At the HSE06 level, a defect pair of interstitial hydrogen and a magnesium substitutional on zirconium in monoclinic zirconium oxide (charge 0, spin 1/2, about C1 symmetry, nucleus: Zr with 7 O at 2.08 to 2.19 Å, 2.08 Å from the atom with the most spin) (remark: this charge is never the stable one) shows a C$_Q$(⁹¹Zr) of -37.1 MHz, an asymmetry parameter of the electric-field-gradient (EFG) tensor of 0.44, a Voronoi atomic spin population ρ of -0.019 electrons, a l = 0 projected spin population in the atom's PAW sphere of -0.003 electrons, a p-orbital spin population in the atom's PAW sphere of -0.001 electrons and a d-orbital spin population in the atom's PAW sphere of -0.015 electrons.
At the PBEsol on HSE06 geometries level, La on Hf's site next to interstitial H in HfZrO4 in Pc (polar orthorhombic phase, Hf and Zr in alternate (001) planes, charge +1, spin 1/2, about C1 symmetry, nucleus: Zr with 7 O at 2.01 to 2.35 Å, 2.11 Å from the atom with the most spin) (remark: a lower, rearranged state exists) shows a C$_Q$(⁹¹Zr) of -15.3 MHz and a Voronoi atomic spin population ρ of -0.007 electrons.